Simulation summary

| compound | space group | theory | result |
|---|---|---|---|
| orthorhombic TlPSeS2 | Immm | G0W0 with spin-orbit coupling | theoretical electronic band gap 2.53 eV |
| monoclinic MoWNb2ZrO13 | Pm | r2SCAN | density 4.98 g cm⁻³; cohesive energy (E_coh) 6.48 eV per atom |